Computed values

La<sub>5</sub>GdO<sub>8</sub> (#156) by hybrid DFT (HSE06) -> calculated VBM–CBM gap 1.2 eV